Calculations on a Zn atom (with a share of the trapped electrons; neighbours O at 1.92 and 1.99 Å; nearest metal Zn at 2.43 Å; 4.69 Å from the defect) at interstitial H (charge -1; as a hydroxyl; nearest metals Zn at 2.5 Å, Zn at 2.5 Å, In at 2.7 Å, In at 2.9 Å and Zn at 3.0 Å) in indium zinc oxide (amorphous, 1 In per 2 Zn) with HSE06 ΔSCF on r²SCAN geometries (remark: not checked against measurements; a learned potential made the glass; it may ionize in a larger cell; metals trap two of the electrons, and in HSE06 such forms are almost never as stable as charge +1; includes a lasting rearrangement of the glass; without the cell's charged background, about 0.2 eV higher per unit of positive charge) yield a Zn 2p core-level shift (CLS) from the mean Zn binding energy in the pristine film of 0.32 eV.
Calculations on a Zn atom (neighbours O at 1.99, 2.02 and 2.04 Å; H at 1.58 Å; nearest metal Zn at 2.80 Å; 1.58 Å from the defect) at interstitial H (charge -1; as H on metal; nearest metals Zn at 1.6 Å, Zn at 1.8 Å, Ga at 3.2 Å, Ga at 3.4 Å and Zn at 3.5 Å) in gallium zinc oxide (amorphous, 1 Ga per 2 Zn) with HSE06 ΔSCF on r²SCAN geometries (remark: not checked against measurements; a learned potential made the glass; usually not the lowest form at this charge; includes a lasting rearrangement of the glass; without the cell's charged background, about 0.2 eV higher per unit of positive charge) yield a Zn 2p core-level shift (CLS) from the mean Zn binding energy in the pristine film of -0.09 eV.
With HSE06 ΔSCF on r²SCAN geometries, we obtain for a Zn atom (neighbours O at 1.97, 2.01 and 2.01 Å; H at 1.66 Å; nearest metal Zn at 2.85 Å; 1.66 Å from the defect) at an O vacancy holding two H (charge 0; as two H on metals; the missing O was bonded to 4 Zn; nearest metals Zn at 1.9 Å, Zn at 1.9 Å, Zn at 1.9 Å, Zn at 2.2 Å and Ga at 3.5 Å) in amorphous multicomponent oxide with In, Ga and Zn cations in a mole ratio of 5:1:6 (remark: not checked against measurements; a learned potential made the glass) a Zn 2p core-level shift (CLS) from the mean Zn binding energy in the pristine film of 0.39 eV.
With LAK ΔSCF on r²SCAN geometries, we obtain for a Zn atom (neighbours O at 2.02, 2.04, 2.14 and 2.38 Å; H at 1.65 Å; nearest metal Ga at 2.82 Å; 1.65 Å from the defect) at an O vacancy with one H 2.3 Å away (charge -1; as H on metal; the missing O was bonded to 2 In and 1 Ga; the metals nearest to the vacant site are Ga at 1.4 Å, In at 1.8 Å, In at 2.2 Å, Ga at 3.3 Å and Zn at 3.5 Å) in amorphous InGaZnO4 cooled from the melt at 3 K/ps (remark: not checked against measurements; a learned potential made the glass; metals trap two of the electrons, and in HSE06 such forms are almost never as stable as charge +1; without the cell's charged background, about 0.2 eV higher per unit of positive charge) a Zn 2p core-level shift (CLS) from the mean Zn binding energy in the pristine film of -0.02 eV.
Calculations on a Zn atom (bonded to 3 O at 1.93 to 2.10 Å and 1 N at 2.04 Å; bonded to the added N; 5.4 Å into the amorphous InGaZn4O7 from the interface) at N on O's site with added H (charge 0; 6.8 Å into the amorphous InGaZn4O7 from the interface) in a stack of amorphous Al2O3 on amorphous InGaZn4O7 with HSE06 ΔSCF (remark: atoms' shifts narrowly missed their lab check; one small model of the interface; includes a wider rearrangement of the stack) yield an E_B(Zn 2p, with defect) − E_B(Zn 2p, same atom without defect) of 0.33 eV.